Within CHGNet 0.3.0 (machine-learned potential), C16 Zr2Ni (I4/mcm) (+3% biaxial strain in the (100) plane, other dimensions held) is found to have a strain energy of 23.05 meV/atom and an avg. in-plane stress (+ = tension) of 5.782 GPa.
Within DFT-PBEsol, ordered Ge$_{1.5}$Si$_{1.5}$N$_{4}$ (P$\bar{6}$) (under biaxial strain of -0.8% in the (0001) plane) is found to have a strain energy of 2.224 meV/atom and an avg. in-plane stress (+ = tension) of -3.762 GPa.
Within GFN1-xTB (tight binding), ordered Al$_{0.8}$Ga$_{0.2}$P$_{0.8}$Sb$_{0.2}$ (Cm) (under biaxial strain of -4.5% in the (001) plane) is found to have a strain energy of 32.60 meV/atom and an avg. in-plane stress (+ = tension) of -5.511 GPa.
Within PET-OMAD-S (machine-learned potential), B3 AlAs (under biaxial strain of -4.5% in the (110) plane) is found to have a strain energy of 41.17 meV/atom and an avg. in-plane stress (+ = tension) of -6.514 GPa.
Zr$_{2}$Al$_{3}$C$_{4}$ (P6$_{3}$/mmc) (under biaxial strain of +1% in the (11$\bar{2}$0) plane) was studied in SevenNet-l3i5 (machine-learned potential), where its strain energy equals 2.727 meV/atom and its avg. in-plane stress (+ = tension) equals 3.554 GPa.
Within rigid-ion Morse (force field), ordered Mg$_{0.5}$Zn$_{0.5}$O (P3m1) (uniaxial strain ε = +0.75% along [0001]) is found to have a strain energy of 0.164 meV/atom and a σ$_{uniaxial}$ (tensile > 0) of 0.587 GPa.
Within PET-OMat-S (machine-learned potential), TaAl (P4/mmm) (+2% strain along the [001] axis, no transverse cell relaxation) is found to have a strain energy of 5.320 meV/atom and a σ$_{uniaxial}$ (tensile > 0) of 5.048 GPa.
ordered In$_{0.25}$Ga$_{0.75}$N (P3m1) (uniaxial strain ε = -2.4% along [0001]) was studied in GFN1-xTB (tight binding), where its strain energy equals 4.112 meV/atom and its σ$_{uniaxial}$ (tensile > 0) equals -3.933 GPa.